Simulation summary

With r²SCAN+rVV10, we obtain for the reaction GeH4(g) + Cl* → H* + GeH3Cl(g) (exchange with a surface group; the two bonds swap partners) at a surface Ge atom on Cl-passivated Ge(111) (surface supercell of 1.25 nm²) a d(H–Ge) at the TS (bond formed) of 1.74 Å, a d(Ge–Cl) at the TS (bond formed) of 2.55 Å, a TS bond length of the H–Ge bond that is cleaved of 1.88 Å, a TS bond length of the Ge–Cl bond that is cleaved of 2.37 Å and a lower-bound estimate of the transition structure's imaginary frequency of 417 cm⁻¹.